Q: What does r2SCAN+rVV10 on rescaled rev-vdW-DF2 geometries give for a single H_Si defect 4.2 Å beneath the Si-terminated TaSi₂(101̄2) surface (side-of-vacancy site for H, vacancy formation energy included) (remark: the same calculation in rev-vdW-DF2 missed its lab check on pure metals)?
A: The ΔE_sub for H replacing Si, gas-phase ½ H₂ and solid Si references is 2.46 eV.

Task: estimate the BEEF-vdW on rescaled rev-vdW-DF2 geometries result for a single Pd impurity on a lattice site in the uppermost plane of the stepped (211) surface of Rh (remark: the same calculation in rev-vdW-DF2 missed its lab check on pure metals).
Answer: Pd_Rh defect formation energy with chemical potentials from solid Pd and solid Rh -0.40 eV and segregation energy relative to the equivalent site 4.5 Å below the surface (negative if this site is favored) -0.72 eV

Q: What does r2SCAN+rVV10 on rescaled rev-vdW-DF2 geometries give for a single Ir-for-Si substitution in the surface plane of Ti₅Si₃(0001) with mixed Si/Ti termination (remark: the same calculation in rev-vdW-DF2 missed its lab check on pure metals; the slab may have a lower magnetic state)?
A: The Ir_Si defect formation energy with chemical potentials from solid Ir and solid Si is 0.62 eV.

Q: What does r2SCAN+rVV10 on rescaled rev-vdW-DF2 geometries give for a single Pd-for-Si substitution in the terminating Si plane of Mo₃Si(110) (remark: the same calculation in rev-vdW-DF2 missed its lab check on pure metals)?
A: The Pd_Si defect formation energy with chemical potentials from solid Pd and solid Si is 1.57 eV and the segregation energy relative to the equivalent site 3.2 Å below the surface (negative if this site is favored) is 0.07 eV.

Task: estimate the RPBE on rescaled rev-vdW-DF2 geometries result for a single rhodium atom substituted into the molybdenum lattice 1.4 Å beneath the (100) face (remark: the same calculation in rev-vdW-DF2 missed its lab check on pure metals).
Answer: Rh_Mo defect formation energy with chemical potentials from solid Rh and solid Mo 0.47 eV and segregation energy relative to the equivalent site 4.6 Å below the surface (negative if this site is favored) 0.11 eV

Task: estimate the RPBE on rescaled rev-vdW-DF2 geometries result for Hf substituted for one Si atom 5.4 Å below the Si-terminated C49-TiSi₂(021) surface (axes a < c < b) (remark: the same calculation in rev-vdW-DF2 missed its lab check on pure metals; the real surface would probably be partly covered by its own adatoms).
Answer: Hf_Si defect formation energy with chemical potentials from solid Hf and solid Si 1.29 eV

Task: estimate the RPBE on rescaled rev-vdW-DF2 geometries result for substitutional Rh at the Nb site 4.1 Å below the Si-terminated NbSi₂(101̄2) surface (remark: the same calculation in rev-vdW-DF2 missed its lab check on pure metals).
Answer: Rh_Nb defect formation energy with chemical potentials from solid Rh and solid Nb 0.82 eV

Task: estimate the DFT-r2SCAN result for Bi substituted at the Ir position in non-crystalline Ir₄₅Ta₅₅ (arithmetic mean over sites) (remark: not checked against measurements; a learned potential made the glass; only 2 sites gave a value).
Answer: E_sub with μ_Bi and μ_Ir set to the bulk elements 3.17 eV

Task: estimate the BEEF-vdW on rescaled rev-vdW-DF2 geometries result for substitutional Ag on the Ta site 0.6 Å below the N-terminated ε-TaN(101̄1) surface (off-site relaxation of Ag) (remark: the same calculation in rev-vdW-DF2 missed its lab check on pure metals; metastable, as the impurity lies lower away from the site).
Answer: Ag_Ta defect formation energy with chemical potentials from solid Ag and solid Ta 1.95 eV

Task: estimate the RPBE on rescaled rev-vdW-DF2 geometries result for the Pd_Al defect 5.5 Å beneath the Al-terminated (110) surface of γ-TiAl (Miller indices refer to the four-atom cell) (remark: the same calculation in rev-vdW-DF2 missed its lab check on pure metals).
Answer: Pd_Al defect formation energy with chemical potentials from solid Pd and solid Al -0.32 eV

Q: What does RPBE on rescaled rev-vdW-DF2 geometries give for a single tin atom substituted into the ruthenium lattice 0.3 Å beneath the (101̄1) face (remark: the same calculation in rev-vdW-DF2 missed its lab check on pure metals)?
A: The energy to substitute tin for ruthenium, with solid α-tin and solid ruthenium as reservoirs is -1.32 eV and the segregation energy relative to the equivalent site 4.4 Å below the surface (negative if this site is favored) is -2.12 eV.

Q: What does r2SCAN+rVV10 on rescaled rev-vdW-DF2 geometries give for substitutional As at the Zr site 1.1 Å below the Si-terminated ZrSi₂(021) surface (in the c < a < b setting, As leaves the lattice site during relaxation) (remark: the same calculation in rev-vdW-DF2 missed its lab check on pure metals; metastable, as a structure with a displaced host atom lies lower)?
A: The E_form(As_Zr) with respect to AsH₃(g) − 3/2 H₂(g) and solid Zr is 3.10 eV.

Q: What does r2SCAN+rVV10 on rescaled rev-vdW-DF2 geometries give for W in place of one N atom 4.3 Å below the TiN(100) surface (W relaxes off the site) (remark: the same calculation in rev-vdW-DF2 missed its lab check on pure metals)?
A: The substitution energy of W for N, W from solid W, N returned to gaseous NH₃ minus 3/2 H₂ is 11.56 eV.

Q: What does r2SCAN+rVV10 on rescaled rev-vdW-DF2 geometries give for Pt_Ti in TiSi(210) (Si/Ti-terminated, site depth 5.1 Å) (unit-cell axes b < c < a) (remark: the same calculation in rev-vdW-DF2 missed its lab check on pure metals)?
A: The Pt_Ti defect formation energy with chemical potentials from solid Pt and solid Ti is 1.87 eV.

Q: What does RPBE on rescaled rev-vdW-DF2 geometries give for one Ir atom replacing an Si atom in the topmost plane of the tetragonal MoSi₂(110) surface terminated by both Mo and Si (remark: the same calculation in rev-vdW-DF2 missed its lab check on pure metals)?
A: The Ir_Si defect formation energy with chemical potentials from solid Ir and solid Si is -0.26 eV and the segregation energy relative to the equivalent site 4.5 Å below the surface (negative if this site is favored) is -2.99 eV.

Q: What does RPBE on r2SCAN geometries give for V substituted at the Ti position in non-crystalline Ti₄₂Si₈N₅₀ (arithmetic mean over sites) (remark: not checked against measurements; a learned potential made the glass)?
A: The E_sub with μ_V and μ_Ti set to the bulk elements is 1.12 eV.

Task: estimate the PBEsol on r2SCAN geometries result for Pd on Zr's site in amorphous Cu50Zr50 (mean over sites) (remark: not checked against measurements; a learned potential made the glass; only 1 site gave a value).
Answer: E_sub with μ_Pd and μ_Zr set to the bulk elements -0.58 eV

Q: What does BEEF-vdW on rescaled rev-vdW-DF2 geometries give for Sc in place of one Rh atom 0.8 Å below the Si-terminated MnP-type RhSi(011) surface (axes b < a < c, Sc relaxes off the site) (remark: the same calculation in rev-vdW-DF2 missed its lab check on pure metals)?
A: The Sc_Rh defect formation energy with chemical potentials from solid Sc and solid Rh is 0.76 eV and the segregation energy relative to the equivalent site 3.3 Å below the surface (negative if this site is favored) is -0.12 eV.

Task: estimate the BEEF-vdW on rescaled rev-vdW-DF2 geometries result for Ga in place of one Ni atom 0.1 Å below the Ni/Si-terminated NiSi(010) surface (axes b < a < c, Ga relaxes off the site) (remark: the same calculation in rev-vdW-DF2 missed its lab check on pure metals).
Answer: E_sub (Ga from GaH₃(g) − 3/2 H₂(g), Ni to FM bulk Ni) -1.01 eV and segregation energy relative to the equivalent site 5.0 Å below the surface (negative if this site is favored) -2.05 eV

Task: estimate the BEEF-vdW on rescaled rev-vdW-DF2 geometries result for Nb in place of one Si atom 2.1 Å below the Ru/Si-terminated CsCl-type RuSi(110) surface (remark: the same calculation in rev-vdW-DF2 missed its lab check on pure metals).
Answer: Nb_Si defect formation energy with chemical potentials from solid Nb and solid Si 0.26 eV and segregation energy relative to the equivalent site 4.2 Å below the surface (negative if this site is favored) -0.35 eV

Task: estimate the r2SCAN+rVV10 on rescaled rev-vdW-DF2 geometries result for the CoAl(110) slab with one Rh atom substituted at the Al site 2.1 Å below its Al/Co-terminated surface (remark: the same calculation in rev-vdW-DF2 missed its lab check on pure metals; the slab may have a lower magnetic state).
Answer: Rh_Al defect formation energy with chemical potentials from solid Rh and solid Al 2.32 eV and segregation energy relative to the equivalent site 4.1 Å below the surface (negative if this site is favored) -0.25 eV

Task: estimate the DFT-r2SCAN result for Y substituted at the Ni position in non-crystalline Ni₅₅W₄₅ (arithmetic mean over sites) (remark: not checked against measurements; a learned potential made the glass).
Answer: E_sub with μ_Y and μ_Ni set to the bulk elements 1.90 eV

Task: estimate the RPBE on r2SCAN geometries result for Y substituted at the Nb position in non-crystalline NbN (arithmetic mean over sites) (remark: not checked against measurements; a learned potential made the glass).
Answer: E_sub with μ_Y and μ_Nb set to the bulk elements -0.51 eV

Q: What does BEEF-vdW on rescaled rev-vdW-DF2 geometries give for the RuAl(110) slab with one Mo atom substituted at the Al site 2.1 Å below its Al/Ru-terminated surface (remark: the same calculation in rev-vdW-DF2 missed its lab check on pure metals)?
A: The Mo_Al defect formation energy with chemical potentials from solid Mo and solid Al is 0.63 eV and the segregation energy relative to the equivalent site 4.2 Å below the surface (negative if this site is favored) is -0.02 eV.